DFT results

Q: What does DFT (PBEsol) give for Al3SiCN3 (Pm)?
A: The V/N is 10.5 Å³/atom.